PBEsol run on 2×2 adatom structure of clean Si(111), band of the antisymmetric deformation of GeH3 bonded to Si (4 modes per cell) at the reacting site after the step Ge2H6(g) → GeH3* + GeH3* (at an adatom and the nearest rest atom (bare Si and bare Si)), cell area 1.5 nm² (remark: not checked against measurements; the product may have lower forms) finished: infrared intensity (per cell, field normal to the surface) = 0.0 km/mol